r2SCAN+rVV10 gives a surface Al atom (bonded to 6 Ni and 4 Al, and to Cl of the adsorbate; level with the adsorbate-free surface's top heavy atom) beside reacted Si2Cl6 (split into Cl5Si2 (on Ni) and Cl (on Al and Ni)) on clean (110) surface of NiAl (coverage 1.08 per nm²) (remark: other products may be lower) a shortest Al-Ni bond distance of 2.43 Å, a largest bond length d(Al–Ni) of 2.60 Å, a shortest Al-Al bond distance of 2.83 Å, a largest bond length d(Al–Al) of 2.97 Å and a r(Al_surf–Cl_ads) of 2.32 Å.